DFT results

- Sr2NiMoO6 (I4/m), (100) surface: r2SCAN+U+rVV10 specific surface energy 1.32 J/m^2